Computed values

LDA (VWN) predicts that Sc2Ge2Se5 [P-3m1] has an electron band mass of 0.22 m₀. PBE predicts that K4OI2 [No. 139] ((100) plane strained biaxially by +2%) (remark: doubtful: the differences between the cells may be largely numerical noise or rounding) has an electron band mass of 0.35 m₀. PBEsol predicts that lead fluoride [No. 225] (+2.4% biaxial strain parallel to (001), zero out-of-plane strain) has an electron band mass of 0.70 m₀. vdW-DF-cx gives Mg2SnGeO6 [No. 146] an electron band mass of 0.31 m₀. PBE predicts that Ba2ZrTiO6 [No. 25] (under 4 GPa pressure) has an electron band mass of 0.75 m₀. PBEsol+D3 predicts that Ga3AlP4 [No. 38] ((001) plane strained biaxially by +2%) has an electron band mass of 0.31 m₀. PBEsol gives Mg2GeSiN4 [No. 4] (+1% biaxial strain parallel to (010), zero out-of-plane strain) an electron band mass of 0.30 m₀. LAK predicts that LaBiAl2O6 [R32] (at 7.5 GPa) has an electron band mass of 0.33 m₀. PBEsol predicts that PdZnP4 [No. 7] (under uniaxial strain of -3% in the [001] direction) (remark: doubtful: the gap is so narrow that the bands may be inverted) has an electron band mass of 0.29 m₀. As measured, AlSb (zincblende, F-43m) has an electron mass of 0.29 m_e (conductivity). PBE+D3 gives wurtzite aluminum antimonide [No. 186] an electron band mass of 0.15 m₀. PBEsol predicts that PbZnSnSe4 [No. 82] has an electron band mass of 0.73 m₀. PBE predicts that Pb2TiSnO6 [No. 225] (under uniaxial strain of +2% in the [110] direction) has an electron band mass of 0.31 m₀. PBEsol predicts that Zn2TiSnO6 [No. 146] (under uniaxial strain of +0.5% in the [0001] direction) has an electron band mass of 1.29 m₀. GLLB-SC predicts that 3R-MoSSe ((0001) plane strained biaxially by +2%) has an electron band mass of 0.66 m₀. optB88-vdW predicts that Sn2GeSeTe2 [No. 164] (remark: doubtful: the gap is so narrow that the bands may be inverted) has an electron band mass of 0.11 m₀. PBE gives Al2YLuO6 [Pm] an electron band mass of 0.39 m₀. LDA gives 2H-aluminum nitride an electron band mass of 0.32 m₀. PBEsol predicts that AuScSn2O6 [No. 25] has an electron band mass of 0.27 m₀. r2SCAN gives AlBNP [No. 156] (-3% biaxial strain parallel to (0001), zero out-of-plane strain) an electron band mass of 0.41 m₀. PBEsol predicts that T2-MgAl2C2 ((0001) plane strained biaxially by +2.4%) has an electron band mass of 0.36 m₀. PBE gives CaSc2ZrO6 [P21/c] an electron band mass of 1.41 m₀. Experiment gives ZnS (phase not stated) an electron mass of 0.28 m_e (at Γ). r2SCAN predicts that 8H-zinc sulfide [No. 186] has an electron band mass of 0.20 m₀. r²SCAN+D3(BJ) predicts that Al8Te2Se3S3 [No. 8] ((100) plane strained biaxially by -0.75%) has an electron band mass of 0.49 m₀. GFN1-xTB (tight binding) predicts that AlB3N4 [No. 44] (under 1 GPa pressure) has an electron band mass of 1.01 m₀.